{"compound": "ScNbO4", "space_group": "C2/m", "system": "(110) surface, 3.7 Å film", "method": "r²SCAN+rVV10", "surface energy [J/m2]": 0.80}
{"compound": "Ti₂NbGe₆", "space_group": "C222, no. 21", "system": "(001) slab, t_film = 6.7 Å", "method": "vdW-DF2", "density of states within about 0.2 eV of the Fermi level [states/eV per atom]": 1.028}
{"compound": "NiVO4", "space_group": "Imma", "system": "Sn substituting for V, 1 in 6", "method": "HSE", "remark": "doubtful", "calculated widest gap near the Fermi level [eV]": 0.200, "calculated gap between filled and empty levels [eV]": 0.000, "net spin moment of the cell [μB]": 1, "largest spin moment on one atom [μB]": 0.941}
{"compound": "Zn₂SSe", "space_group": "Pmc2₁, no. 26", "system": "neutral vacant Se site (Va_Se) (site 1 of 2), relative to the pure elements, supercell of 32 atoms", "method": "GGA-PBEsol", "formation energy [eV]": 3.20}
{"compound": "Sc₄AgZn", "space_group": "P4/mmm, no. 123", "system": "(110) slab, t_film = 9.2 Å", "method": "DFT-LDA", "density of states within about 0.2 eV of the Fermi level [states/eV per atom]": 1.464}
{"compound": "ZrGeSeTe₃", "space_group": "Cmc2₁, no. 36", "system": "two-dimensional structure, thickness 1 layer", "method": "r²SCAN+D3(BJ)-ATM", "hole mass (harmonic mean over directions) [m_e]": 0.417}
{"compound": "CrPdAs", "space_group": "P6̄2m, no. 189", "system": "(101̄0) slab, t_film = 5.6 Å", "method": "PBEsol+DMFT", "largest lasting moment of a d shell in the paramagnet [μB]": 4.302, "largest instantaneous moment of a d shell [μB]": 4.393}
{"compound": "V₄Rh₄Co", "space_group": "I4/mmm, no. 139", "method": "GGA-PBEsol", "lowest optical phonon at the zone centre (negative if imaginary) [cm⁻¹]": 110.8}
{"compound": "Mg₃BN₃", "space_group": "P4/mmm, no. 123", "system": "(110) slab, t_film = 10.9 Å", "method": "r²SCAN", "electron affinity [eV]": 2.92}
{"compound": "HfZrSn", "space_group": "Pnma, no. 62", "system": "(001) slab, t_film = 13.6 Å", "method": "r²SCAN", "work function [eV]": 3.22}
{"compound": "Ni₅Cu₆", "space_group": "C2/m, no. 12", "system": "(100) slab, t_film = 12.2 Å", "method": "SevenNet-0 (machine-learned potential)", "surface energy [J/m2]": 2.05}
{"compound": "PtCd₃Ag", "space_group": "Cm, no. 8", "method": "r²SCAN", "formation energy [eV/atom]": -0.20}
{"compound": "PbSe₂", "space_group": "I4/mcm, no. 140", "system": "vanadium replacing Pb, dopant: V, 6.25%", "method": "GGA-PBEsol", "remark": "doubtful: the moment doesn't fit the electron count, so bands are partly filled on this k-mesh", "net spin moment of the cell [μB]": 2, "largest spin moment on one atom [μB]": 1.710}
{"compound": "Rh3Pt", "space_group": "I4/mmm", "system": "neutral Rh vacancy (site 2 of 2), 32-atom cell", "method": "r²SCAN+D3(BJ)", "density of states within about 0.4 eV of the Fermi level [states/eV per atom]": 1.429}
{"compound": "Ag₈In", "space_group": "I4/mmm, no. 139", "system": "(001) slab, t_film = 8.3 Å", "method": "mBEEF", "work function [eV]": 4.30}
{"compound": "RbKAuP", "space_group": "Amm2, no. 38", "system": "Ge replacing P (Ge_P) (6-fold site), 1 in every 8 substituted", "method": "GGA-PBEsol", "remark": "doubtful", "calculated widest gap near the Fermi level [eV]": 0.320}
{"compound": "Mn6GeGa", "space_group": "Amm2", "method": "GGA-PBEsol", "density of states within about 0.4 eV of the Fermi level [states/eV per atom]": 1.179, "spin polarisation near the Fermi level [%]": 31.91, "largest spin moment on one atom [μB]": 1.616}
{"compound": "Ti2Ta2Co", "space_group": "I4/mmm", "system": "neutral Co-on-Ta antisite, 25-atom cell, from the pure elements", "method": "optB86b-vdW", "remark": "doubtful: it includes the strain energy of another functional's geometry", "formation energy [eV]": -0.80}
{"compound": "Ga6Al2P5Sb3", "space_group": "R3m", "system": "S substituting for P (site 1 of 5), 6.67% S", "method": "DFT-LDA", "calculated gap between filled and empty levels [eV]": 0.000}
{"compound": "MgRh₂Ni", "space_group": "I4̄m2, no. 119", "system": "(100) slab, t_film = 7.5 Å", "method": "HSE", "work function [eV]": 4.39}
{"compound": "CaSb2F12", "space_group": "P-1", "system": "sheet, 1 layer", "method": "DFT-LDA", "ionization energy [eV]": 10.83}
{"compound": "Sc3NiZn2", "space_group": "Cmmm", "method": "GGA-PBEsol", "formation energy [eV/atom]": -0.42}
{"compound": "Li4Ca3Si2N6", "space_group": "C2/m", "system": "neutral Li vacancy, 30-atom cell, from the pure elements", "method": "HSE", "remark": "doubtful: it includes the strain energy of another functional's geometry", "formation energy [eV]": 2.94}
{"compound": "W₂MoVTe₈", "space_group": "Pmm2, no. 25", "method": "MS-B86bl", "density of states within about 0.4 eV of the Fermi level [states/eV per atom]": 0.368, "spin polarisation near the Fermi level [%]": -14.68, "largest spin moment on one atom [μB]": 1.057}